Simulation summary

orthorhombic WVGe2Si2 [Cmmm] / DFT (PBE) (remark: without LO-TO splitting) / highest phonon wavenumber at q = 0 (without LO–TO splitting) 384 cm^-1